DFT results

## tetragonal bismuthyl iodide in P4/nmm
r2SCAN+rVV10 results
frequency of the lowest-lying optic mode at the zone centre: 46 cm^-1
frequency of the highest optical mode at the Γ point (LO–TO splitting included): 497 cm^-1
mean wavenumber of the polar vibrational modes: 51 cm^-1

## LaNi₅Sb₃ in Cmcm
GGA-PBEsol results
frequency of the lowest-lying optic mode at the zone centre: 30 cm^-1
ω_max(Γ) without LO-TO splitting: 283 cm^-1
frequency ω for in-phase motion of lanthanum and its periodic copies: 82 cm^-1

## KTlCl₂ in Fm3̄m
r2SCAN+rVV10 results
frequency of the lowest-lying optic mode at the zone centre: 68 cm^-1
frequency of the highest optical mode at the Γ point (LO–TO splitting included): 192 cm^-1
mean wavenumber of the polar vibrational modes: 78 cm^-1

## tetragonal CsAuBr₃ perovskite
r2SCAN+rVV10 results
frequency of the lowest-lying optic mode at the zone centre: 37 cm^-1
frequency of the highest optical mode at the Γ point (LO–TO splitting included): 241 cm^-1
mean wavenumber of the polar vibrational modes: 50 cm^-1

## Rb₂Zn₂TeS₄ in C2/m
r2SCAN+rVV10 results
frequency of the lowest-lying optic mode at the zone centre: 56 cm^-1
frequency of the highest optical mode at the Γ point (LO–TO splitting included): 325 cm^-1

## vacancy-ordered double perovskite Rb2TeCl6 in Fm-3m
r2SCAN+rVV10 results
frequency of the lowest-lying optic mode at the zone centre: 18 cm^-1
frequency of the highest optical mode at the Γ point (LO–TO splitting included): 302 cm^-1

## Rb₂PdTe₂ in Immm
r2SCAN+rVV10 results
frequency of the lowest-lying optic mode at the zone centre: 15 cm^-1
frequency of the highest optical mode at the Γ point (LO–TO splitting included): 204 cm^-1

## sulvanite Cu3NbTe4 in P-43m
r2SCAN+rVV10 results
frequency of the lowest-lying optic mode at the zone centre: 65 cm^-1
phonon ω_max: 265 cm^-1

## Tl4Ta2Se11 in P-1
r2SCAN+rVV10 results
frequency of the lowest-lying optic mode at the zone centre: 20 cm^-1
frequency of the highest optical mode at the Γ point (LO–TO splitting included): 288 cm^-1

## RbLuHfO₄ in P2/m
r2SCAN+rVV10 results
frequency of the lowest-lying optic mode at the zone centre: 43 cm^-1
frequency of the highest optical mode at the Γ point (LO–TO splitting included): 612 cm^-1

## SrBPO₅ (strontium borophosphate) in P3₁21
r2SCAN+rVV10 results
frequency of the lowest-lying optic mode at the zone centre: 45 cm^-1
frequency of the highest optical mode at the Γ point (LO–TO splitting included): 1272 cm^-1

## In2(CN2)3 in C2/m
r2SCAN+rVV10 results
frequency of the lowest-lying optic mode at the zone centre: 115 cm^-1
frequency of the highest optical mode at the Γ point (LO–TO splitting included): 2262 cm^-1

## Rb₂PtS₂ in Immm
r2SCAN+rVV10 results
frequency of the lowest-lying optic mode at the zone centre: 64 cm^-1
frequency of the highest optical mode at the Γ point (LO–TO splitting included): 353 cm^-1

## BaCl₂ (barium chloride) in P6̄2m
r2SCAN+rVV10 results
frequency of the lowest-lying optic mode at the zone centre: 47 cm^-1
frequency of the highest optical mode at the Γ point (LO–TO splitting included): 231 cm^-1
mean wavenumber of the polar vibrational modes: 88 cm^-1

## RbNaTiTe3 in Cmcm
r2SCAN+rVV10 results
frequency of the lowest-lying optic mode at the zone centre: -20 cm^-1
frequency of the highest optical mode at the Γ point (LO–TO splitting included): 321 cm^-1

## BaSnF₄ (barium tetrafluorostannate) in P4/nmm
r2SCAN+rVV10 results
frequency of the lowest-lying optic mode at the zone centre: 50 cm^-1
frequency of the highest optical mode at the Γ point (LO–TO splitting included): 460 cm^-1
smallest principal static dielectric constant: 7.68